Crystal	Space group	Method	Remark	Density of states within about 0.4 eV of the Fermi level [states/eV per atom]
Ni7Si4	P-6m2	PBEsol	doubtful: the average over energy may be far from the value at the Fermi level itself, and can even change the other way	0.478